Calculated properties

1. Be-substituted rocksalt MgO (4 Be_Mg per 16-f.u. cell), one quasi-random cell, (001) film clamped to the lattice of TiN, space group P1, pseudocubic axes a ≤ b: DFT-LDA (remark: not checked against measurements; the film keeps a shear from its dopants' order) lattice parameter a 4.164 Å, unit-cell edge length b 4.166 Å, c-axis lattice constant 4.109 Å
2. elementary step CH3CHCH2* → CH2CHCH2* + H* on δ-phase Ni2Si(100) in the b < a < c axis setting (Ni termination) with Si pre-adsorbed at 13.4 per nm², A = 1.05 nm²: harmonic transition-state theory on optB88-vdW//rev-vdW-DF2 (remark: the same calculation in rev-vdW-DF2 missed its lab check on clean surfaces' barriers; the barrier may be too high, as the path starts above the reactants' lowest state; the surface itself rearranges) log10 of the fraction of gas-phase collisions with the surface that lead to reaction at 300 °C -1.4
3. cubic diamond (carbon), complex of a substitutional magnesium dopant and a substitutional boron dopant, charge +1, spin 1, about C3v symmetry, nucleus: Mg with 1 B at 1.87 Å and 11 C at 1.92 to 2.57 Å, part of the defect, 1.92 Å from the atom with the most spin: HSE06 hybrid DFT (remark: the isotropic part lacks core polarization) ²⁵Mg principal hyperfine coupling constant of smallest magnitude 17.7 MHz, ²⁵Mg principal hyperfine coupling constant of intermediate magnitude 17.7 MHz, ²⁵Mg principal hyperfine coupling constant of largest magnitude 25.3 MHz
4. ordered Hf0.5Zr0.5O2 (space group Pc), complex of titanium replacing hafnium and aluminum replacing zirconium, polar orthorhombic phase, Hf and Zr in alternate (001) planes, charge 0, spin 1/2, about C1 symmetry, nucleus: Zr with 7 O at 2.03 to 2.46 Å, 2.46 Å from the atom with the most spin: r2SCAN on HSE06 geometries (remark: a lower, rearranged state exists; the isotropic part is numerically unsure by about 3 MHz; the isotropic part lacks core polarization; in a test radical the isotropic part was over 25% off the all-electron value) isotropic hyperfine parameter a for zirconium-91 5.47 MHz
5. amorphous In-Zn oxide (In:Zn = 1:3), O atom (bonded to 2 In and 2 Zn; 2.78 Å from the defect) at an O vacancy holding one H (charge -1; as H on metal; the missing O was bonded to 1 In and 3 Zn; nearest metals Zn at 1.3 Å, In at 2.0 Å, Zn at 2.1 Å, Zn at 2.3 Å and Zn at 3.1 Å): r2SCAN meta-GGA (remark: not checked against measurements; a learned potential made the glass; it may ionize in a larger cell; metals trap two of the electrons, and in HSE06 such forms are almost never as stable as charge +1; without the cell's charged background, about 0.2 eV higher per unit of positive charge; with the core hole its sign may differ) initial-state oxygen 1s core-electron binding energy minus its mean value in the film without defects 0.26 eV, initial-state contribution to the O 1s binding energy shift, referenced to the same atom with no defect present 0.09 eV
6. single substitutional Pt impurity in the surface plane of Ru(10-11): rev-vdW-DF2 (remark: this method missed its lab check on pure metals) reaction energy ΔE for host + Pt(s) → Pt-substituted host + Ru(s) -0.83 eV, segregation energy relative to the equivalent site 4.4 Å below the surface (negative if this site is favored) -0.81 eV
7. gas-phase dissociation MgCp(SMe) → Mg(SMe) + Cp: CCSD(T)//ωB97X-D3(BJ) (remark: not checked against measurements) 0 K bond dissociation energy 3.66 eV
8. GaAs (space group F-43m), N on As's site at the Ga core of the perfect 60° dislocation, Burgers vector 1/2⟨110⟩, line along ⟨110⟩, glide plane (111), core structure: glide set, with a 5/7 ring and a single period, one defect per 16.0 Å of line: r2SCAN meta-GGA (remark: this method missed its lab check in Si) segregation energy to the dislocation for charge state 0, sign chosen so that positive means attraction 0.99 eV
9. gas-phase proton-transfer reaction SnH2Cl2 + H2 → SnH3Cl + HCl: r2SCAN-D4//ωB97X-D3(BJ) ΔrH(298 K) 77.6 kJ mol⁻¹
10. the reaction Ni(CO)4* → Ni(CO)3* + CO* on Al/Ni-terminated NiAl(110): rev-vdW-DF2 (remark: this method missed its lab check; no saddle was found on the path) top of the proposed energy profile, referenced to the adsorbed reactant 0.00 eV, energy of the highest point on the proposed path relative to the gas-phase reactant -1.73 eV
11. reaction Ir(hfac)(CO)2* → Ir(CF3C(O)CC(CF3)O)(CO)2* + H* on Ir(100), hfac: hexafluoroacetylacetonate: harmonic transition-state theory on r2SCAN+rVV10//rev-vdW-DF2 (remark: the same calculation in rev-vdW-DF2 missed its lab check on barriers; it probably has a faster way to split) log10(kf/s⁻¹) at 200 °C 8.3, log10(kf/s⁻¹) at 300 °C 9.1, log10(kf/s⁻¹) at 400 °C 9.7, log10 of the reverse rate coefficient in s⁻¹ per surface site at 300 °C, for unit coverages of the reacting species 3.4, log10 of the fraction of gas-phase collisions with the surface that lead to reaction at 300 °C 0.0
12. bilayer CdI2 (antiparallel, AbC AcB stacking), bottom-up stacking notation, uppercase anions: rev-vdW-DF2 (remark: not checked against measurements) absolute VBM position (referenced to the vacuum above) -6.401 eV, vacuum-aligned CBM (top-side vacuum reference) -4.186 eV